Calculations on a C atom (bonded to 2 H, O and C; one of 4 alike) of intact adsorbed Ti(OEt)4 on (101) face of alpha-cristobalite SiO2 carrying 4.9 hydroxyls per square nanometre as single silanols (surface coverage 0.61 nm⁻²) with r2SCAN ΔSCF on r2SCAN+rVV10 geometries (remark: its lab check passed, but had no case like this) yield a BE(C 1s) relative to E_vac of the surface prior to adsorption (single-line experimental calibration) of 291.44 eV.